## FeNiB2 (Pmn21), S substituting for B (next to 2 B, 3 Fe and 4 Ni), 1 in 16
MACE-MPA-0 (machine-learned potential) results
energy of substitution: 2.2 eV

## alpha-Ti (P63/mmc), Ta substituting for Ti, 1 in 36
DFT (PBE) results
energy of substitution: 0.3 eV

## BP (R3m), C substituting for P, 1 in 25
DFT (LDA) results
remark: doubtful: it includes the strain energy of another functional's geometry
energy of substitution: 1.1 eV

## FeCu2GeS4 (Fmm2, #42), iron-site lithium, site fraction 1/4
PET-OMat-S (machine-learned potential) results
energy of substitution: -2.0 eV

## Ag3SbSe3 (R3c, #161), antimony-site cadmium, site fraction 1/4
revPBE results
remark: doubtful: it includes the strain energy of another functional's geometry
energy of substitution: 0.1 eV

## ordered In0.5Ga0.5P0.5As0.5 (P3m1, #156), indium-site zinc (next to 3 As and 1 P), site fraction 1/8
PET-OMat-S (machine-learned potential) results
energy of substitution: 0.0 eV

## Ag3ClBr2 (P-3m1, #164), silver-site zinc (next to 3 Br and 3 Cl), site fraction 1/12
PET-OMat-S+D3(BJ) (machine-learned potential) results
energy of substitution: 0.1 eV

## Cu3TeS3Cl (R3m), Se substituting for Cl, under +0.8% of biaxial strain in the (0001) plane, 1 in 4
WC results
remark: doubtful: it includes the strain energy of another functional's geometry
energy of substitution: 1.5 eV